crystal, space group, system, functional, remark, highest zone-center phonon [cm⁻¹]
Hf2WSe2Te4, "P3m1, no. 156", -, rVV10, without LO-TO splitting, 213
Na3WO3F3, "R3, no. 146", +1.2% strain applied along the [0001] axis, r²SCAN, without LO-TO splitting, 934
LaIr3Pt2, "P6/mmm, no. 191", -, r²SCAN, without LO-TO splitting, 210
CuNb2Sb3, P-4m2, +1.5% uniaxial strain along [001], PET-MAD-S 1.6 (machine-learned potential), without LO-TO splitting, 206